Computed values

Within HSE06-D3(BJ)//r²SCAN+rVV10, the etch step (*O)3Si(OH) + HF(g) + HF(g) → (*O)3SiF + HF(g) + H2O(g) (HF replacing OH, with a second HF as the proton's relay) on trimethylsilylated amorphous SiO₂ (2.1 OSi(CH3)3 nm⁻², 2.1 OH nm⁻²) (Si site, reactant r(Si-O) = 1.60, 1.61, 1.62, 1.65 Å, rupture of the 1.62 Å bond, A_cell = 1.45 nm²) (remark: not checked against measurements; one patch of a glass that a learned potential made; one site of one small amorphous model) is found to have a pre-reaction coadsorption energy of the two molecules (negative values indicate binding) of -1.01 eV, an E(separated products) − E(separated reactants) of -0.07 eV, a reaction energy from separated reactants to adsorbed products of -0.90 eV and a ΔE for desorbing both volatile reaction products of 0.84 eV. The etch step (*N)2SiF2 + HF(g) + HF(g) → (*N)SiF3 + *NH + HF(g) (HF breaking the Si-N back bond, with a second HF as the proton's relay; once the site has reacted with 1 HF) on non-crystalline Si₃N₄ with surface concentrations [NH₂] = 4.3 nm⁻² and [NH] = 4.3 nm⁻² (reacting Si: initial d(Si-F) = 1.59, 1.60 Å, d(Si-N) = 1.71, 1.73 Å, 1.71 Å bond broken, 1.16 nm² supercell) was studied in r²SCAN+rVV10 (remark: not checked against measurements; a proton is already shared or passed in the adsorbed state; one patch of a glass that a learned potential made; one site of one small amorphous model; the surface is metastable, as it has a lower form), where its pre-reaction coadsorption energy of the two molecules (negative values indicate binding) equals -1.67 eV.